Simulation summary

compound	symmetry	case	functional	remark	isotropic ¹⁷⁷Hf hyperfine coupling a [MHz]	axial ¹⁷⁷Hf hyperfine coupling b (A∥ = a + 2b) [MHz]
monoclinic HfO2	P21/c	Nb on Hf's site next to interstitial F, charge +1, spin 1/2, about C1 symmetry, nucleus: Hf with 7 O at 2.05 to 2.26 Å, 3.01 Å from the atom with the most spin	DD-PBE0 on HSE06 geometries	the isotropic part lacks core polarization	-6.32	-0.27
HfZrO4	Pc	F on O's site next to Sc on Hf's site, polar orthorhombic phase, Hf and Zr in alternate (001) planes, charge -1, spin 1/2, on the O site with 2 Hf and 1 Zr at a mean 2.11 Å, about C1 symmetry, nucleus: Hf with 7 O at 2.06 to 2.32 Å, 3.26 Å from the atom with the most spin	PBEsol on HSE06 geometries	hardly checked against measurements for such a metal; the isotropic part lacks core polarization	-4.50	2.56